BaSrCrO4(010) slab in #11, 8.7 Å film
functional: DFT (PBEsol)
γ_surf: 0.54 J m-2

ScGa2N3 in Cmc21, (110) surface, 9.7 Å film
functional: DFT-LDA
remark: doubtful: it includes the strain energy of another functional's geometry
γ_surf: 1.69 J m-2

NaAgC2(110) slab in #123, 10.5 Å film
functional: DFT (r2SCAN)
γ_surf: 0.22 J m-2

RbNaS in P4/nmm, (100) surface, 9.3 Å film
functional: hybrid DFT (HSE06)
γ_surf: 0.35 J m-2